Calculated properties

According to r²SCAN+rVV10, a surface Ti atom (bonded to 5 N, and to N of the adsorbate; 0.2 Å above the adsorbate-free surface's top heavy atom) beside intact adsorbed NH2 on bare TiN(100) (coverage 0.86 per nm²) has a min. Ti-N bond distance of 2.12 Å, a longest Ti–N bond of 2.31 Å and a distance from surface Ti to the bonded N atom of the adsorbate of 1.94 Å.